DFT results

compound, space group, system, functional, remark, result
ordered In₀.₂₅Ga₀.₅Al₀.₂₅P, P3m1, fixed InGa₂AlAs₄ cell, GW (G0W0@HSE06), -, calculated band-gap energy 1.78 eV
FrZnI3, P63/mmc, -, r2SCAN, -, E_form -1.20 eV/atom
Ba3Bi2, P-3m1, -, HSE12s, without LO-TO splitting, highest Γ-point phonon frequency 95 cm-1
ordered HgSe₀.₅Te₀.₅, P3m1, -, PBEsol, -, lowest optical phonon frequency at Γ (imaginary shown as negative) 16.82 cm-1
Zr₃TiO, Pm-3m, -, SevenNet-l3i5 (machine-learned potential), -, E_form -0.88 eV/atom
In4GaN5, Imm2, -, LDA, -, E_form -0.29 eV/atom
CuAl6, C2/m, -, MACE-MPA-0 (machine-learned potential), -, E_form -0.03 eV/atom
NbRuPt₂, P4/mmm, -, r2SCAN, -, calculated band-gap energy 0.00 eV
InAl₅Sb₆, P3m1, -, r2SCAN, -, E_form -0.25 eV/atom
TiCrNiAl, F-43m, +1.2% uniaxial strain along [001], r2SCAN, -, cell volume per atom 14.0 Å³ per atom
La₂NiInC, P4/mmm, -, PET-OMat-S (machine-learned potential), -, shear modulus (VRH average) 21.61 GPa; E_VRH 59.23 GPa; C11 123.3 GPa; C12 36.19 GPa; C13 48.01 GPa; C33 196.7 GPa
ZrSn2O6, P-31m, -, r2SCAN, without LO-TO splitting, highest Γ-point phonon frequency 715 cm-1
Zr₅Ru₃, P4/mmm, -, HSE06, -, lowest optical phonon frequency at Γ (imaginary shown as negative) 65.60 cm-1
ScAlO₃ (scandium aluminate), Pmc2₁, fixed YAlO₃ cell, G0W0+BSE, -, binding energy E_bind of the lowest momentum-direct exciton 0.762 eV; n(589 nm) with excitonic effects 2.029
ordered In₀.₅Ga₀.₂₅Al₀.₂₅Sb₀.₂₅P₀.₇₅, P1, -, PBEsol, -, "direction-averaged hole mass mh (harmonic mean) 0.147 m₀; shear modulus (VRH average) 35.08 GPa; E_VRH 89.62 GPa; frequency of the highest optical mode at Γ in the computed cell 414.8 cm-1; energy of mixing ΔE_mix (reference states: In₂GaAlP₄ and In₂GaAlSb₄, both in space group I-4) 31.77 meV atom⁻¹; Poisson's ratio (Hill) 0.277"
In6NbSbTe4, C2/m, -, PBEsol, -, ρ_calc 7.109 g/cm³; nearest-neighbor distance averaged over all atoms 2.930 Å; a 23.25 Å; length of lattice vector b 4.448 Å; unit-cell parameter c 6.453 Å; lattice angle β of the conventional cell 98.17 °
RbGeSbI₆, P312, -, HSE06, -, calculated band-gap energy 2.96 eV
V₂Pd₅Pt, I4/mmm, -, LDA, not the ground state, "near-Fermi-level density of states (DOS, window half-width ≈ 0.2 eV) 1.178 states/eV per atom; spin polarization P close to the Fermi level 87.77 %; largest atomic spin magnetic moment 1.198 Bohr magnetons"
LuInSe₂, Cm, -, r2SCAN+SOC, -, E_form -1.43 eV/atom
HfNb₂WN₄, Pmm2, -, SevenNet-0 (machine-learned potential), -, lowest optical phonon frequency at Γ (imaginary shown as negative) -47.37 cm-1
La₂PdCu₃, Pmm2, -, LDA, -, calculated band-gap energy 0.00 eV
CsInTe, P3m1, -, PBEsol, doubtful, static k value 11.5
ordered PdIn₀.₅Ga₀.₅, P4/mmm, -, WC, -, E_form -0.57 eV/atom
Pd2Si, Immm, -, r2SCAN, -, dimensionless electron–phonon coupling λel-ph 0.335; electronic MFP λe (T = 300 K) 12.46 nm